TaPtTe5 (Cmcm, #63), neutral interstitial H, 42-atom cell
functional: SOGGA
density of states N(E) averaged over approximately E_F ± 0.4 eV: 0.274 states/eV per atom